DFT results

When the 99Ru Mössbauer effect in cubic VRuRhGa (space group F-43m) is calculated with DFT-r2SCAN, the Ru isomer shift δ (vs. Ru metal) is -0.37 mm/s and the ruthenium nuclear quadrupole coupling e²Qq is 0.00 mm/s.
When orthorhombic Ti5As3 (space group Pnma) is calculated with DFT-r2SCAN, the shear modulus is 59.4 GPa, the Young modulus is 157 GPa, the ν is 0.32, the density is 6.03 g/cm3, the bulk modulus under hydrostatic loading is 144 GPa and the universal elastic anisotropy index is 0.23.
When CsBaFe2Br8 (space group P1) is calculated with r2SCAN+U+rVV10, the enthalpy of formation is -1.4 eV per atom.
When triclinic C12H12ClNO2S3 (space group P-1) is calculated with r2SCAN+rVV10, the modulus of the chlorine nuclear quadrupole coupling e²Qq/h is 67.7 MHz and the max. NQR freq. (Cl) is 34.0 MHz.
We ran r2SCAN+U on monoclinic Ba2Nd2Co4O11 (space group P2/m) and found that its Ba 5d projected DOS at the Fermi level (states/eV per Ba atom) is 0.003, its Nd 5d projected DOS at the Fermi level (states/eV per Nd atom) is 0.009, its Co 3d projected DOS at the Fermi level (states/eV per Co atom) is 0.17 and its O 2p projected DOS at the Fermi level (states/eV per O atom) is 0.11.
When triclinic TaSbF10 (space group P-1) is calculated with r2SCAN+rVV10 shifted to the HSE06 gap, the absorption threshold for vertical transitions at α = 1 μm⁻¹ is 7.63 eV, the computed absorption onset energy minus bandgap is 0.20 eV, the absorption threshold for vertical transitions at α = 10 μm⁻¹ is 8.01 eV, the 589 nm absorption coefficient due to k-conserving transitions is 0.00 per μm and the ideal PCE at 0.5 μm absorber thickness (direct transitions only) is 0.0 %.
We ran DFT-HSE06 on monoclinic Mn2AuSe4 (space group C2/m) and found that its computed spin-resolved band gap (one channel) is 1.95 eV.
When monoclinic Y7O6F9 (space group C2) is calculated with r2SCAN shifted to the HSE06 gap, the index of refraction for c-polarized light (589 nm) is 1.72, the b-axis refractive index at 589 nm is 1.76 and the refractive index for 589 nm light polarised parallel to the a-axis is 1.76.
When trigonal Sr3CoTa2O9 (space group P-3m1) is calculated with r2SCAN+U, the modulus of the tantalum nuclear quadrupole coupling e²Qq/h is 194 MHz and the max. NQR freq. (Ta) is 41.6 MHz.
When trigonal La3NiAl2O9 (space group P321) is calculated with r2SCAN+U, the magnetisation μ0M is 0.070 T.
We ran DFT-r2SCAN on orthorhombic Y6NiZn5 (space group Cmmm) and found that its enthalpy of formation is -0.4 eV per atom.
We ran DFT-r2SCAN on hexagonal Ti5Sb3P (space group P63/mcm) and found that its bare intraband plasma frequency ħω_p is 2.69 eV, its minimum unscreened plasma energy over polarizations is 2.54 eV, its lowest bulk plasmon energy is 18.25 eV, its negative of the ratio of the real to the imaginary part of the permittivity at 633 nm is 0.03, its solar energy absorption of an opaque layer is 45 % and its light transmittance τv of a 10 nm layer is 29 %.
When CoMnCrO4 (space group P4122) is calculated with r2SCAN+U shifted to the HSE06 gap, the RI (long-wavelength limit) is 2.24, the electronic part of the relative permittivity (εel) is 5.01, the optical constant n at 589 nm is 2.34, the birefringence in the long-wavelength limit is 0.002, the birefringence value (Δn) at λ = 589 nm is 0.003 and the Abbe's number is 15.
When the 99Ru Mössbauer spectrum of La2RuC (space group Immm) is calculated with r2SCAN+rVV10, the Ru isomer shift δ (vs. Ru metal) is 0.07 mm/s, the ruthenium nuclear quadrupole coupling e²Qq is -2.25 mm/s, the EFG Vzz (Ru) is -29.0 ×10²¹ V/m² and the asymmetry parameter η of the Ru EFG tensor is 0.07.
When Tl2SrPu3O12 (space group P-1) is calculated with r2SCAN+U, the EFG Vzz (Tl) is -7.79 ×10²¹ V/m², the asymmetry parameter η of the Tl EFG tensor is 0.70, the EFG Vzz (Sr) is -2.95 ×10²¹ V/m², the asymmetry parameter η of the Sr EFG tensor is 0.84, the modulus of the strontium nuclear quadrupole coupling e²Qq/h is 21.8 MHz and the max. NQR freq. (Sr) is 3.41 MHz.
When monoclinic Bi2MnCl8 (space group C2/m) is calculated with r2SCAN+U+rVV10, the cell volume per atom is 25 Å^3/atom.